First-principles data

Within DFT (r2SCAN), AgRbB2F8 (Amm2, No. 38) (remark: doubtful: the cell and its end members may not have kept one structure) is found to have an energy of mixing from RbBF4 and AgBF4 in the Cmcm structure of 25.15 meV/atom.